{"formula": "BCl3 adsorbate on Si(111) with a complete Si–Cl termination layer", "case": "0.87 intact molecules per nm²", "xc": "r2SCAN+rVV10", "deformation energy of the surface [eV]": 0.00, "deformation energy of the adsorbate [eV]": 0.00, "interaction energy of the deformed adsorbate and surface [eV]": -0.28, "nonlocal dispersion term of the adsorption energy [eV]": -0.20, "zero-point energy change on adsorption [eV]": 0.01, "highest harmonic wavenumber of the adsorbate [cm-1]": 945}
{"formula": "SbEt3 adsorbed on α-cristobalite SiO2(101) with 4.9 single silanols per nm²", "case": "0.61 intact molecules per nm²", "xc": "r2SCAN+rVV10", "deformation energy of the surface [eV]": 0.12, "deformation energy of the adsorbate [eV]": 0.07, "interaction energy of the deformed adsorbate and surface [eV]": -0.86, "nonlocal dispersion term of the adsorption energy [eV]": -0.39}
{"formula": "thiophene adsorbed on hydroxylated monoclinic HfO2(-111), with 2.3 terminal OH and 2.3 bridging OH per nm²", "case": "0.76 intact molecules per nm²", "xc": "r2SCAN+rVV10", "deformation energy of the surface [eV]": 0.12, "deformation energy of the adsorbate [eV]": 0.02, "interaction energy of the deformed adsorbate and surface [eV]": -1.01, "nonlocal dispersion term of the adsorption energy [eV]": -0.39}